* InGaZnO₄ [P2/m, #10], phosphorus incorporated on the oxygen sublattice, Ga and Zn ordered in rows, charge 0, spin 1/2, on the O site with 2 Ga and 2 Zn at a mean 2.03 Å, about Cs symmetry, nucleus: O with 1 Zn at 1.97 Å and 3 In at 2.15 to 2.17 Å, 3.03 Å from the atom with the most spin: HSE06 (remark: this charge is never the stable one) isotropic part of the ¹⁷O hyperfine tensor -29.3 MHz, anisotropic ¹⁷O hyperfine coupling constant b (A∥ = a + 2b) -6.99 MHz, eQV_zz/h at the ¹⁷O nucleus 1.22 MHz, quadrupolar asymmetry parameter ηQ 0.82, Voronoi spin population of the atom 0.047 electrons, atomic s spin population ρs (PAW sphere) 0.004 electrons